Q: What does HSE12s give for the (010) surface of In2GaP2Sb (Cm) (4.2 Å film)?
A: The calculated smallest direct gap is 2.217 eV.

Task: estimate the HSE06 result for Sc2AlN (P63/mmc).
Answer: density of states within about 0.4 eV of the Fermi level 0.407 states/eV per atom, shear modulus (Hill average) 87.16 GPa, Young's modulus (Hill average) 209.1 GPa, elastic constant C11 233.0 GPa, elastic constant C12 60.32 GPa and elastic constant C13 53.31 GPa

Q: What does r2SCAN0 give for Sb substituting for Ge (site 2 of 2) in SnGe3O8 (C2) (1 in 6) (remark: doubtful)?
A: The calculated widest gap near the Fermi level is 2.581 eV.

Task: estimate the WC result for B substituting for C (site 2 of 2) in Ti4AgC3 (P63/mmc) (16.7% B).
Answer: density of states within about 0.4 eV of the Fermi level 0.547 states/eV per atom

Q: What does SOGGA give for hexagonal YPd$_2$Si (P6$_3$/mmc, #194) (remark: doubtful: it includes the strain energy of another functional's geometry)?
A: The formation energy is -0.93 eV per atom.

Task: estimate the HSE12 result for a (001)-oriented surface of orthorhombic perovskite YScO$_3$ (5.4 Å film).
Answer: calculated smallest direct gap 5.260 eV

Task: estimate the PBEsol result for tetragonal VCo$_4$Al$_5$ (P4/mmm, #123).
Answer: elastic constant C33 260.8 GPa, elastic constant C44 151.3 GPa, Poisson's ratio (Hill average) 0.239, longitudinal speed of sound in a polycrystal 7.513 km/s, transverse speed of sound in a polycrystal 4.400 km/s and elastic Debye temperature 638.2 K

Q: What does HSE06 give for a (010)-oriented surface of orthorhombic Y$_2$FeNiGe$_4$ (Amm2, #38) (8.2 Å film)?
A: The calculated band gap is 0.00 eV.